DFT results

crystal	symmetry	case	method	remark	result
Ga3Al5As8	#6	cadmium substituting for aluminum (site 2 of 5), 1-in-10 replacement	hybrid DFT (HSE06)	doubtful: it includes the strain energy of another functional's geometry	substitution energy 1.97 eV
La3Au3Al4Ga2	#8	-	DFT (r2SCAN)	-	V/N 22.5 Å³/atom